First-principles data

Compound & System & Theory & log₁₀(k/s⁻¹) at 200 °C & log₁₀(k/s⁻¹) at 300 °C & log₁₀(k/s⁻¹) at 400 °C \\
\hline
hydrogen diffusion toward the stepped Mo(321) surface from below & hydrogen at 1.8 atoms/nm², resurfacing from the most favorable site at most 2.15 Å deep to the most favorable surface site, quantum tunneling not included & r²SCAN+rVV10 + harmonic transition-state theory on rescaled rev-vdW-DF2 geometries and vibrations & 12.2 & 12.4 & 12.6 \\